Simulation summary

Compound  Symmetry  Case  Functional  Remark  Mean electron effective mass [electron masses]
K3H2F  Immm  -  PBEsol+D3(BJ)  -  0.67
MgCu2SiS2Se2  Fmm2  -  r2SCAN+SOC  -  0.23
Ba₃SrCa₄Sn₄  Pm  -  PBEsol  doubtful: the gap is so narrow that the bands may be inverted  0.16
InSe  -  sheet  PBEsol  -  0.17
Ba2SnTeS6  Pmn21  -  PBEsol+SOC  -  0.68
BaPbO₂  Pmc2₁  -  r2SCAN+D3(BJ)  doubtful  0.56
Ge₆SnSe₈  R3̄  -  HISS  -  0.57
BaSrBiAt  R3m  -  sX-LDA  -  0.15